CaAl2Se4 (I422), (100) surface, 7.4 Å film by PBEsol → E<sub>vac</sub> − E<sub>VBM</sub> 6.22 eV
CrCoLa<sub>2</sub>O<sub>6</sub> (R-3) by PBEsol+SOC → maximum local spin moment 2.491 μ_B, largest absolute orbital contribution to an atom's magnetic moment 0.022 μ_B
Mn<sub>2</sub>GeBr<sub>6</sub> (C2/m), Cu at the Mn position, 1/8 substitution by HSE06 (remark: doubtful: the run may have ended in a false, metastable or unconverged electronic or spin state) → calculated largest gap near E<sub>F</sub> 2.624 eV, net magnetic moment of the simulation cell (spin only) 34 μ_B
Co<sub>8</sub>Ti (I4/mmm) by PBEsol → elastic stiffness constant C<sub>13</sub> 179.5 GPa, elastic stiffness constant C<sub>33</sub> 312.4 GPa, elastic stiffness constant C<sub>44</sub> 141.0 GPa, maximum local spin moment 1.428 μ_B, polycrystalline Poisson's ratio ν (Hill average) 0.297, polycrystalline longitudinal elastic wave velocity v<sub>l</sub> 6.379 km s⁻¹
In5NP2Sb2 (R3m), (11-20) surface, 6.3 Å film by HSEsol (remark: doubtful: the cells may differ in a second way, such as a distortion that only some of them made, so their differences needn't come from the stated change) → calculated direct band gap 1.137 eV
ScSb<sub>3</sub>Se<sub>4</sub>Te<sub>2</sub>, Cd at the Sb position (site 3 of 3) in a sheet, 1/6 substitution by PBEsol (remark: doubtful) → WF 5.84 eV
Pd<sub>2</sub>TiSc (P4/mmm), neutral Ti vacancy defect, supercell size: 32 atoms, reference: pure elements by PBEsol → formation energy 1.65 eV
Al<sub>2</sub>ZnNi<sub>2</sub> (P4/mbm), Li at the Zn position, dopant: Li, 25% by HSE06 → DOS within ~0.4 eV of E<sub>F</sub> 0.207 states/eV per atom
CrCsSe<sub>2</sub> (R-3m) by MACE-MPA-0 (machine-learned potential) → lowest zone-centre optic mode frequency (negative when imaginary) 55.44 1/cm
Sc<sub>10</sub>Ge<sub>3</sub>As<sub>3</sub> (P-62m), neutral Sc vacancy defect (next to 3 As, 2 Ge and 10 Sc), supercell size: 32 atoms, reference: pure elements by PET-OMat-S (machine-learned potential) → formation energy 2.24 eV
BaSrCa2Cu2N2 (Amm2, #38) by HSE06 → enthalpy of formation -0.39 eV atom⁻¹
Ru<sub>2</sub>YbP<sub>2</sub> (I4/mmm), neutral P-on-Ru antisite defect, supercell size: 25 atoms, reference: pure elements by PBEsol → formation energy 2.97 eV
ZnCd<sub>3</sub>SSe<sub>3</sub> (Pm), neutral S vacancy defect, supercell of 32 atoms by GW (G0W0@HSE06) → calculated largest gap near E<sub>F</sub> 2.408 eV, calculated highest occupied to lowest unoccupied eigenvalue gap 2.408 eV
InAlS2Se (Cmc21) by revTPSS → calculated direct band gap 2.085 eV
Pb<sub>6</sub>Se<sub>5</sub>Te (Pmmm), neutral Se vacancy defect (site 1 of 3), supercell size: 24 atoms, reference: pure elements by MS1 (remark: doubtful: it includes the strain energy of another functional's geometry) → formation energy 2.32 eV
Ga<sub>8</sub>Ni<sub>6</sub>Mg (R-3), neutral Mg-on-Ga antisite defect (6-fold site), supercell of 30 atoms by LDA → DOS within ~0.4 eV of E<sub>F</sub> 0.356 states/eV per atom
Mo<sub>2</sub>S<sub>3</sub>Se (Pmc2<sub>1</sub>), neutral S vacancy defect (site 2 of 3), supercell size: 24 atoms, reference: pure elements by r²SCAN (remark: doubtful: it includes the strain energy of another functional's geometry) → formation energy 3.10 eV
InSbO<sub>4</sub> (Cmmm) by PBEsol → electron effective mass 0.18 mₑ
BiZnTi<sub>6</sub> (Pm-3), neutral Bi-on-Zn antisite defect, supercell of 32 atoms by r²SCAN → DOS within ~0.4 eV of E<sub>F</sub> 1.336 states/eV per atom
Sn<sub>2</sub>ZrS<sub>5</sub>Se (Cm), nanosheet, 1 monolayer by HISS → calculated direct band gap 2.183 eV, harmonic mean of the directional hole effective masses 0.314 mₑ
Ga<sub>3</sub>In<sub>3</sub>As<sub>4</sub>Sb<sub>2</sub> (Pm), Se at the As position (site 4 of 4), 1/8 substitution by HSE06 (remark: doubtful) → ΔE<sub>sub</sub> 0.23 eV
TiO2-II (Pbcn), Ag substituting for Ti, 1 in 8 by PBEsol (remark: doubtful: the moment doesn't fit the electron count, so bands are partly filled on this k-mesh) → net magnetic moment of the simulation cell (spin only) 0.653 μ_B, maximum local spin moment 0.207 μ_B
(0001) Fe surface (R-3m), t<sub>film</sub> = 7.7 Å by r²SCAN+SOC → calculated E<sub>gap</sub> 0.00 eV; vs measured: bulk Fe (Im-3m): band gap 0 eV (a metal, no gap)
Ga<sub>4</sub>TeSe<sub>3</sub> (Pmn2<sub>1</sub>), Bi at the Te position, 1/4 substitution by optPBE-vdW (remark: doubtful) → ΔE<sub>sub</sub> 1.32 eV